Simulation summary

Formula, Space group, Method, Shear modulus μ [GPa], Young's modulus E [GPa]
Al3CrO6, "R-3, No. 148", r²SCAN+U, 152, 379
NbNiB, "Cmcm, No. 63", r²SCAN, 149, 374
Au4Ti5N4, "P-3m1, No. 164", r²SCAN, 76.9, 204
LaTaO4 (lanthanum orthotantalate), "I41/amd, No. 141", r²SCAN, 36, 98
L12 TiIr3, -, GGA-PBE, 169.5, 427
Na2CdSe2, "Ibam, No. 72", r²SCAN+rVV10, 11, 30
RbBaBi, P-62m, r²SCAN+rVV10, 10, 26
CsGaTe2, "C2/c, No. 15", r²SCAN+rVV10, 6, 17